Computed values

r2SCAN meta-GGA run on amorphous InGaZnO4 (cooled at 270 K/ps), In atom (bonded to 5 O; 3.19 Å from the defect) at interstitial H (charge -1; as H on metal; nearest metals Zn at 1.6 Å, In at 1.8 Å, Ga at 2.5 Å, Zn at 3.0 Å and In at 3.2 Å) (remark: not checked against measurements; a learned potential made the glass; usually not the lowest form at this charge; without the cell's charged background, about 0.2 eV higher per unit of positive charge; with the core hole its sign may differ) finished: initial-state In 1s binding energy relative to the average for indium in the defect-free film = -0.13 eV, defect-induced initial-state shift in the In 1s binding energy of the same atom = -0.16 eV
r2SCAN meta-GGA run on amorphous 1:1:2 indium-gallium-zinc oxide, In atom (bonded to 6 O; 3.06 Å from the defect) at an O vacancy holding two H (charge 0; as two H on metals; the missing O was bonded to 2 In and 2 Zn; nearest metals Zn at 1.8 Å, In at 2.2 Å, In at 2.4 Å, Zn at 3.0 Å and Ga at 3.4 Å) (remark: not checked against measurements; a learned potential made the glass; with the core hole its sign may differ) finished: initial-state In 1s binding energy relative to the average for indium in the defect-free film = -0.61 eV, defect-induced initial-state shift in the In 1s binding energy of the same atom = 0.03 eV
r2SCAN meta-GGA run on amorphous 4:2:3 indium-gallium-zinc oxide, In atom (bonded to 6 O; 2.89 Å from the defect) at interstitial H (charge +1; as a hydroxyl; nearest metals Zn at 2.5 Å, Zn at 2.7 Å, Zn at 2.8 Å, In at 2.9 Å and Ga at 3.6 Å) (remark: not checked against measurements; a learned potential made the glass; without the cell's charged background, about 0.2 eV higher per unit of positive charge; with the core hole its sign may differ) finished: initial-state In 1s binding energy relative to the average for indium in the defect-free film = 0.58 eV, defect-induced initial-state shift in the In 1s binding energy of the same atom = 0.21 eV
r2SCAN meta-GGA run on amorphous 2:1:1 indium-gallium-zinc oxide, In atom (bonded to 6 O; to 5 O without the defect; 3.74 Å from the defect) at interstitial H (charge -1; as H on metal; nearest metals Zn at 1.7 Å, In at 1.9 Å, In at 2.6 Å, Zn at 2.7 Å and In at 3.0 Å) (remark: not checked against measurements; a learned potential made the glass; usually not the lowest form at this charge; without the cell's charged background, about 0.2 eV higher per unit of positive charge; with the core hole its sign may differ) finished: initial-state In 1s binding energy relative to the average for indium in the defect-free film = -0.25 eV, defect-induced initial-state shift in the In 1s binding energy of the same atom = -0.39 eV
r2SCAN meta-GGA run on amorphous ternary oxide containing indium and gallium in a mole ratio of 3 to 1, In atom (with a share of the trapped electrons; neighbours O at 2.12, 2.12, 2.20 and 2.30 Å; nearest metal In at 2.84 Å; 4.92 Å from the defect) at interstitial H (charge -1; as a hydroxyl; nearest metals In at 2.6 Å, In at 2.7 Å, In at 2.8 Å, In at 2.9 Å and In at 3.1 Å) (remark: not checked against measurements; a learned potential made the glass; it may ionize in a larger cell; metals trap two of the electrons, and in HSE06 such forms are almost never as stable as charge +1; without the cell's charged background, about 0.2 eV higher per unit of positive charge; with the core hole its sign may differ) finished: initial-state In 1s binding energy relative to the average for indium in the defect-free film = 0.47 eV, defect-induced initial-state shift in the In 1s binding energy of the same atom = -0.29 eV
r2SCAN meta-GGA run on In2O3 in the amorphous phase, In atom (bonded to 5 O; 3.65 Å from the defect) at an O vacancy holding one H (charge +1; as H on metal; the missing O was bonded to 3 In; nearest metals In at 2.3 Å, In at 2.7 Å, In at 2.8 Å, In at 2.8 Å and In at 3.6 Å) (remark: not checked against measurements; a learned potential made the glass; without the cell's charged background, about 0.2 eV higher per unit of positive charge; with the core hole its sign may differ) finished: initial-state In 1s binding energy relative to the average for indium in the defect-free film = 0.33 eV, defect-induced initial-state shift in the In 1s binding energy of the same atom = 0.02 eV
r2SCAN meta-GGA run on amorphous 3:1:2 indium-gallium-zinc oxide, In atom (with a share of the trapped electrons; neighbours O at 2.13, 2.13, 2.22, 2.52 and 2.63 Å; nearest metal In at 3.15 Å; 1.77 Å from the defect) at an O vacancy (charge 0; the missing O was bonded to 3 In; nearest metals In at 1.8 Å, In at 1.8 Å, In at 2.1 Å, Ga at 3.6 Å and Zn at 3.7 Å) (remark: not checked against measurements; a learned potential made the glass; with the core hole its sign may differ) finished: initial-state In 1s binding energy relative to the average for indium in the defect-free film = 0.27 eV, defect-induced initial-state shift in the In 1s binding energy of the same atom = 0.42 eV
r2SCAN meta-GGA run on amorphous ternary oxide containing indium and gallium in a mole ratio of 1 to 1, In atom (with a share of the trapped electrons; neighbours O at 2.18, 2.22, 2.34, 2.35 and 2.51 Å; nearest metal Ga at 3.11 Å; 2.2 Å from the defect) at an O vacancy holding one H (charge -1; as H on metal; the missing O was bonded to 1 In and 2 Ga; nearest metals Ga at 1.9 Å, Ga at 2.0 Å, In at 2.2 Å, In at 3.1 Å and Ga at 3.2 Å) (remark: not checked against measurements; a learned potential made the glass; it may ionize in a larger cell; metals trap two of the electrons, and in HSE06 such forms are almost never as stable as charge +1; without the cell's charged background, about 0.2 eV higher per unit of positive charge; with the core hole its sign may differ) finished: initial-state In 1s binding energy relative to the average for indium in the defect-free film = 0.24 eV, defect-induced initial-state shift in the In 1s binding energy of the same atom = 0.03 eV
r2SCAN meta-GGA run on amorphous 4:1:1 indium-gallium-zinc oxide, In atom (bonded to 4 O; 2.72 Å from the defect) at interstitial H (charge +1; as a hydroxyl; nearest metals In at 2.6 Å, In at 2.6 Å, In at 2.7 Å, In at 3.2 Å and In at 3.5 Å) (remark: not checked against measurements; a learned potential made the glass; the structure isn't a minimum in HSE06; without the cell's charged background, about 0.2 eV higher per unit of positive charge; with the core hole its sign may differ) finished: initial-state In 1s binding energy relative to the average for indium in the defect-free film = 0.69 eV, defect-induced initial-state shift in the In 1s binding energy of the same atom = -0.01 eV
r2SCAN meta-GGA run on amorphous In-Ga-Zn oxide (In:Ga:Zn = 2:2:1), In atom (bonded to 5 O; 3.59 Å from the defect) at interstitial H (charge -1; as H on metal; nearest metals In at 1.8 Å, Ga at 1.9 Å, Zn at 3.3 Å, In at 3.4 Å and In at 3.4 Å) (remark: not checked against measurements; a learned potential made the glass; usually not the lowest form at this charge; includes a lasting rearrangement of the glass; without the cell's charged background, about 0.2 eV higher per unit of positive charge; with the core hole its sign may differ) finished: initial-state In 1s binding energy relative to the average for indium in the defect-free film = 0.18 eV, defect-induced initial-state shift in the In 1s binding energy of the same atom = 0.13 eV
r2SCAN meta-GGA run on amorphous 10:1:1 indium-gallium-zinc oxide, In atom (bonded to 5 O; 3.13 Å from the defect) at an O vacancy (charge 0; the missing O was bonded to 2 In and 1 Ga; nearest metals Ga at 1.8 Å, In at 2.1 Å, In at 2.6 Å, In at 3.1 Å and In at 3.2 Å) (remark: not checked against measurements; a learned potential made the glass; it may ionize in a larger cell; with the core hole its sign may differ) finished: initial-state In 1s binding energy relative to the average for indium in the defect-free film = -0.20 eV, defect-induced initial-state shift in the In 1s binding energy of the same atom = 0.07 eV
r2SCAN meta-GGA run on amorphous 5:1:3 indium-gallium-zinc oxide, In atom (bonded to 6 O; 3.72 Å from the defect) at an O vacancy holding two H (charge +2; as one H on metal and a hydroxyl; the missing O was bonded to 3 In and 1 Ga; nearest metals Ga at 1.8 Å, In at 2.3 Å, In at 2.3 Å, In at 2.3 Å and In at 3.5 Å) (remark: not checked against measurements; a learned potential made the glass; without the cell's charged background, about 0.2 eV higher per unit of positive charge; with the core hole its sign may differ) finished: initial-state In 1s binding energy relative to the average for indium in the defect-free film = -0.10 eV, defect-induced initial-state shift in the In 1s binding energy of the same atom = -0.07 eV
r2SCAN meta-GGA run on amorphous In-Zn oxide (In:Zn = 1:1), In atom (bonded to 5 O and 1 H; to 5 O without the defect; 2.08 Å from the defect) at an O vacancy holding one H (charge +1; as H on metal; the missing O was bonded to 4 In; nearest metals In at 2.1 Å, In at 2.2 Å, In at 2.2 Å, In at 2.4 Å and Zn at 3.5 Å) (remark: not checked against measurements; a learned potential made the glass; without the cell's charged background, about 0.2 eV higher per unit of positive charge; with the core hole its sign may differ) finished: initial-state In 1s binding energy relative to the average for indium in the defect-free film = 0.32 eV, defect-induced initial-state shift in the In 1s binding energy of the same atom = 0.21 eV
r2SCAN meta-GGA run on amorphous 1:3:6 indium-gallium-zinc oxide, In atom (bonded to 4 O and 1 H; to 5 O without the defect; 1.92 Å from the defect) at an O vacancy holding one H (charge +1; as H on metal; the missing O was bonded to 1 In and 2 Zn; nearest metals Zn at 1.9 Å, In at 2.1 Å, Zn at 2.4 Å, Zn at 3.0 Å and Zn at 3.0 Å) (remark: not checked against measurements; a learned potential made the glass; without the cell's charged background, about 0.2 eV higher per unit of positive charge; with the core hole its sign may differ) finished: initial-state In 1s binding energy relative to the average for indium in the defect-free film = 0.67 eV, defect-induced initial-state shift in the In 1s binding energy of the same atom = 0.55 eV
r2SCAN meta-GGA run on amorphous ternary oxide containing indium and zinc in a mole ratio of 1 to 3, In atom (bonded to 6 O; to 5 O without the defect; 2.62 Å from the defect) at interstitial H (charge -1; as a hydroxyl; nearest metals Zn at 2.2 Å, Zn at 2.3 Å, In at 2.5 Å, In at 2.6 Å and In at 2.6 Å) (remark: not checked against measurements; a learned potential made the glass; it may ionize in a larger cell; metals trap two of the electrons, and in HSE06 such forms are almost never as stable as charge +1; includes a lasting rearrangement of the glass; without the cell's charged background, about 0.2 eV higher per unit of positive charge; with the core hole its sign may differ) finished: initial-state In 1s binding energy relative to the average for indium in the defect-free film = -0.45 eV, defect-induced initial-state shift in the In 1s binding energy of the same atom = -0.44 eV